First-principles data

We ran DFT (r2SCAN) on Y12Cu6Ga (Im-3) and found that its CIE L* is 78, its redness (a*) is 0.00, its b* value is 2 and its chroma C* is 2.
When Ca₃Ni₄Zn₄ intermetallic (I4̄3m) is calculated with DFT (r2SCAN), the CIE L* is 80, the redness (a*) is -3, the b* value is 9 and the chroma C* is 10.
We ran DFT (r2SCAN) on Y₂Au₄CdIn intermetallic (P4/mmm) and found that its CIE L* is 88, its redness (a*) is -3, its b* value is 21 and its chroma C* is 21.
We ran r²SCAN+rVV10 on Ba2AuAs3 (Fmmm) and found that its CIE L* is 72, its redness (a*) is 0.00, its b* value is 3 and its chroma C* is 3.
When Ru₃Ir₅ intermetallic (Pmm2) is calculated with DFT (r2SCAN), the CIE L* is 85, the redness (a*) is -1, the b* value is -3 and the chroma C* is 3.
We ran DFT (r2SCAN) on VCo₂Ni intermetallic (P4/mmm) and found that its CIE L* is 86, its redness (a*) is 1, its b* value is 0.00 and its chroma C* is 1.
We ran DFT (r2SCAN) on Heusler AlNbCo₂ (Fm3̄m) and found that its CIE L* is 80, its redness (a*) is -3, its b* value is -6 and its chroma C* is 7.
We ran DFT (r2SCAN) on ScNiPdGa intermetallic (F4̄3m) and found that its CIE L* is 72, its redness (a*) is 4, its b* value is 4 and its chroma C* is 6.
When LaNiCu₁₁ intermetallic (C2/m) is calculated with DFT (r2SCAN), the CIE L* is 83, the redness (a*) is 0.00, the b* value is 8 and the chroma C* is 8.
We ran DFT (r2SCAN) on BaAu2As2 (P21/m) and found that its CIE L* is 71, its redness (a*) is 2, its b* value is 3 and its chroma C* is 3.
We ran DFT (r2SCAN) on strontium platinum germanide (Sr₂PtGe₃) (Pmm2) and found that its CIE L* is 73, its redness (a*) is 1, its b* value is -1 and its chroma C* is 2.
When Pd₃Sr₂AsP₂ (Immm) is calculated with DFT (r2SCAN), the CIE L* is 67, the redness (a*) is 4, the b* value is -1 and the chroma C* is 4.
When Ba₃Zn₃Ga₂ intermetallic (Cmcm) is calculated with DFT (r2SCAN), the CIE L* is 73, the redness (a*) is -3, the b* value is 0.00 and the chroma C* is 3.
When NbRu3 (I4/mmm) is calculated with DFT (r2SCAN), the CIE L* is 86, the redness (a*) is -1, the b* value is 2 and the chroma C* is 3.
When ScRh2Al (Fm-3m) is calculated with DFT (r2SCAN), the CIE L* is 75, the redness (a*) is 13, the b* value is 11 and the chroma C* is 17.
We ran DFT (r2SCAN) on La₅AuIn₂ intermetallic (Pbam) and found that its CIE L* is 81, its redness (a*) is 0.00, its b* value is 5 and its chroma C* is 5.